First-principles data

Crystal  System  Functional  Remark  Result
S solute at the Mo(110)∥BLG coincidence-lattice interface  one solute in every 1.12 nm², 16:22 surface cells coincident, 6.2° twist, graphene lattice strained by -0.1% and -2.6%  RPBE+D4  the same calculation in r2SCAN missed its lab check; an idealized interface, with no sites tried inside the graphene; its dispersion energy is unsure; its electronic state is unsure  effect of solute on work of separation, per solute atom, Rice-Wang (positive = cohesion-enhancing, negative = embrittling), Mo-side fracture surface carrying the solute -1.53 eV
amorphous In-Ga-Zn-O (In:Ga:Zn = 1:4:1)  Ga atom (bonded to 4 O at 1.81 to 1.87 Å) (the 2nd highest in coupling of 3 such), defect-free, melt-quenched sample 6  r2SCAN meta-GGA  such values missed their lab check; a learned potential made the glass; the sign means little, as η is near 1  gallium-71 quadrupolar coupling C_Q -11.2 MHz; electric field gradient asymmetry parameter 0.93